compound & space group & system & method & remark & result \\
\hline
CuAlO2 & P3m1 & - & DFT (PBEsol) & - & average vF 1.127 10⁵ m/s \\
cubic ordered Al₀.₇₅Ga₀.₂₅Bi & P4̄3m & biaxially strained by +0.5% in the (001) plane & HSEsol & - & theoretical minimum vertical band gap 0.174 eV \\
tetragonal rhenium molybdenum oxide (ReMoO₆) & P4/mmm & - & PET-OMat-S (machine-learned potential) & - & bulk modulus B0 213 GPa \\
TiSi4C5 & R3m & - & GFN1-xTB (tight binding) & - & volume 11 Å³ per atom \\
CdSnO2 & P21/m & - & HSE06@PBE & - & theoretical band gap 1.2 eV \\
trigonal indium aluminum arsenide (In₂AlAs₃) & P3m1 & - & HSE06@PBE & - & theoretical band gap 0.8 eV \\
hexagonal tantalum niobium phosphide (Ta₂NbP₃) & P6̄2c & - & DFT (PBE) & - & electronic DOS in a window of about ±0.4 eV centered on the Fermi energy 0.373 states/eV per atom \\
hexagonal ordered W₀.₅Mo₀.₅Te₂ & P6̄m2 & - & rev-vdW-DF2 & doubtful & mh* (harmonic average over directions) 1.442 m₀ \\
corundum-type divanadium trioxide & R3̄c & - & PW91 & doubtful & electronic DOS in a window of about ±0.2 eV centered on the Fermi energy 0.319 states/eV per atom; spin polarization near the Fermi level 41.83 % \\
orthorhombic ordered W₀.₂₅Mo₀.₇₅Se₂ & Pmm2 & - & GFN1-xTB (tight binding) & doubtful: it relaxed to a cell whose proportions differ from the given one's by over 8% & mh* (harmonic average over directions) 0.970 m₀ \\
AgCu2Br3 & Cmcm & - & AM05 & doubtful: it relaxed to a cell whose proportions differ from the given one's by over 8% & electron effective mass m* 0.40 m₀ \\
tetragonal neodymium nickel carbide (NdNi₄C₄) & P4₂/n & - & DFT (PBE) & 4f levels left out & theoretical k-mesh bandgap (can be wider than the actual bandgap, values under 0.1 eV given as 0) 0.00 eV \\